hybrid DFT (HSE06) run on C (space group Fd3̄m, No. 227), O_C-Mg_C associate, charge 0, spin 1, about Cs symmetry, nucleus: C with 4 C at 1.53 to 1.55 Å, 6.13 Å from the atom with the most spin, mean of 2 alike (remark: the ground state is unsure) finished: ¹³C hyperfine tensor eigenvalue with the smallest absolute value = 9.91 MHz, ¹³C hyperfine tensor eigenvalue with the second-largest absolute value = 9.98 MHz, largest-magnitude principal value of the ¹³C hyperfine tensor = 17.2 MHz, core contribution to A_iso(¹³C) = -2.31 MHz
hybrid DFT (HSE06) run on 4H-SiC (space group P63mc), Cl on C's site next to Ga on Si's site, 4H polytype, charge -1, spin 1/2, on the hexagonal site of C and the hexagonal site of Si, about C1 symmetry, nucleus: C with 4 Si at 1.83 to 1.89 Å, 1.83 Å from the atom with the most spin finished: ¹³C hyperfine tensor eigenvalue with the smallest absolute value = 19.5 MHz, ¹³C hyperfine tensor eigenvalue with the second-largest absolute value = 19.7 MHz, largest-magnitude principal value of the ¹³C hyperfine tensor = 28.2 MHz, core contribution to A_iso(¹³C) = -1.56 MHz